First-principles data

NaScSi₂O₆ (C2/c) by DFT-r2SCAN => ν of the strongest IR band 901 cm-1, IIR of the strongest band 1425 km/mol, total intensity of the IR-active modes 8355 km/mol, highest polar longitudinal optical phonon frequency 1150 cm-1